According to r2SCAN, AuCo2Hf2 (space group P4/mbm) has a formation energy per atom of -0.34 eV atom⁻¹. According to PBEsol, IrFe4Ti (space group F-43m) has a formation energy per atom of -0.24 eV atom⁻¹. At the LDA level, Zn2Si2P3Sb (space group C2) shows a formation energy per atom of -0.14 eV atom⁻¹. According to PBEsol, Mn2STe (space group I-42d) (remark: not the ground state) has a formation energy per atom of -0.09 eV atom⁻¹.